DFT results

scalar-relativistic Hartree-Fock predicts that a pair of neutral K and Br atoms in vacuum (lowest-lying state found, central collision (b = 0), energy in the centre-of-mass frame) (remark: not checked against measurements) has a distance of closest approach r0 at E = 1000 eV of 0.537 angstrom and a distance of closest approach r0 at E = 3000 eV of 0.3652 angstrom. scalar-relativistic Hartree-Fock predicts that an isolated pair of neutral Te and Hf atoms (lowest electronic state found, head-on collision, by centre-of-mass energy) (remark: not checked against measurements) has a distance of closest approach r0 at E = 300 eV of 0.996 angstrom, a distance of closest approach r0 at E = 1000 eV of 0.742 angstrom and a distance of closest approach r0 at E = 3000 eV of 0.546 angstrom. scalar-relativistic CCSD(T) predicts that a pair of neutral S and Mn atoms in vacuum (lowest-lying state found, central collision (b = 0), energy in the centre-of-mass frame) (remark: not checked against measurements) has a distance of closest approach r0 at E = 1 eV of 1.621 angstrom, a distance of closest approach r0 at E = 3 eV of 1.545 angstrom, a distance of closest approach r0 at E = 10 eV of 1.381 angstrom, a distance of closest approach r0 at E = 30 eV of 1.161 angstrom, a distance of closest approach r0 at E = 100 eV of 0.899 angstrom and a distance of closest approach r0 at E = 300 eV of 0.691 angstrom. scalar-relativistic LDA gives an isolated pair of neutral Pd and W atoms (lowest electronic state found, head-on collision, by centre-of-mass energy) (remark: not checked against measurements) a distance of closest approach r0 at E = 300 eV of 0.950 angstrom, a distance of closest approach r0 at E = 1000 eV of 0.724 angstrom and a distance of closest approach r0 at E = 3000 eV of 0.533 angstrom. scalar-relativistic r²SCAN gives a pair of neutral Ge and Bi atoms in vacuum (lowest-lying state found, central collision (b = 0), energy in the centre-of-mass frame) (remark: not checked against measurements; lacks spin-orbit coupling, which matters here) a distance of closest approach r0 at E = 1 eV of 1.929 angstrom, a distance of closest approach r0 at E = 3 eV of 1.844 angstrom, a distance of closest approach r0 at E = 10 eV of 1.669 angstrom, a distance of closest approach r0 at E = 30 eV of 1.447 angstrom and a distance of closest approach r0 at E = 100 eV of 1.176 angstrom. scalar-relativistic PBE0 gives a pair of neutral Li and Ar atoms in vacuum (lowest-lying state found, central collision (b = 0), energy in the centre-of-mass frame) (remark: not checked against measurements) a distance of closest approach r0 at E = 1 eV of 1.819 angstrom, a distance of closest approach r0 at E = 3 eV of 1.540 angstrom, a distance of closest approach r0 at E = 10 eV of 1.244 angstrom, a distance of closest approach r0 at E = 30 eV of 0.959 angstrom, a distance of closest approach r0 at E = 100 eV of 0.624 angstrom and a distance of closest approach r0 at E = 300 eV of 0.4127 angstrom. scalar-relativistic r²SCAN gives a pair of neutral Rh and Ag atoms in vacuum (lowest-lying state found, central collision (b = 0), energy in the centre-of-mass frame) (remark: not checked against measurements) a distance of closest approach r0 at E = 1 eV of 1.977 angstrom, a distance of closest approach r0 at E = 3 eV of 1.874 angstrom, a distance of closest approach r0 at E = 10 eV of 1.676 angstrom, a distance of closest approach r0 at E = 30 eV of 1.445 angstrom, a distance of closest approach r0 at E = 100 eV of 1.174 angstrom and a distance of closest approach r0 at E = 300 eV of 0.929 angstrom. scalar-relativistic CCSD(T) gives a pair of neutral Ti and Ta atoms in vacuum (lowest-lying state found, central collision (b = 0), energy in the centre-of-mass frame) (remark: not checked against measurements; lacks spin-orbit coupling, which matters here) a distance of closest approach r0 at E = 10 eV of 1.462 angstrom and a distance of closest approach r0 at E = 30 eV of 1.285 angstrom. scalar-relativistic MP2 gives a pair of neutral Br and Pd atoms in vacuum (lowest-lying state found, central collision (b = 0), energy in the centre-of-mass frame) (remark: not checked against measurements) a distance of closest approach r0 at E = 1 eV of 1.828 angstrom, a distance of closest approach r0 at E = 3 eV of 1.738 angstrom, a distance of closest approach r0 at E = 10 eV of 1.571 angstrom, a distance of closest approach r0 at E = 30 eV of 1.368 angstrom, a distance of closest approach r0 at E = 100 eV of 1.120 angstrom and a distance of closest approach r0 at E = 300 eV of 0.895 angstrom. scalar-relativistic Hartree-Fock predicts that an isolated pair of neutral Zr and Tl atoms (lowest electronic state found, head-on collision, by centre-of-mass energy) (remark: not checked against measurements; lacks spin-orbit coupling, which matters here) has a distance of closest approach r0 at E = 1 eV of 2.362 angstrom, a distance of closest approach r0 at E = 3 eV of 2.175 angstrom, a distance of closest approach r0 at E = 10 eV of 1.892 angstrom, a distance of closest approach r0 at E = 30 eV of 1.582 angstrom and a distance of closest approach r0 at E = 100 eV of 1.252 angstrom. scalar-relativistic MP2 predicts that a pair of neutral Cr and Fe atoms in vacuum (lowest-lying state found, central collision (b = 0), energy in the centre-of-mass frame) (remark: not checked against measurements) has a distance of closest approach r0 at E = 1 eV of 1.950 angstrom, a distance of closest approach r0 at E = 100 eV of 0.878 angstrom, a distance of closest approach r0 at E = 300 eV of 0.691 angstrom, a distance of closest approach r0 at E = 1000 eV of 0.510 angstrom and a distance of closest approach r0 at E = 3000 eV of 0.350 angstrom. scalar-relativistic ωB97M-V predicts that a pair of neutral Ru and I atoms in vacuum (lowest-lying state found, central collision (b = 0), energy in the centre-of-mass frame) (remark: not checked against measurements) has a distance of closest approach r0 at E = 1 eV of 1.961 angstrom, a distance of closest approach r0 at E = 3 eV of 1.882 angstrom, a distance of closest approach r0 at E = 10 eV of 1.717 angstrom, a distance of closest approach r0 at E = 30 eV of 1.504 angstrom, a distance of closest approach r0 at E = 100 eV of 1.231 angstrom and a distance of closest approach r0 at E = 300 eV of 0.973 angstrom.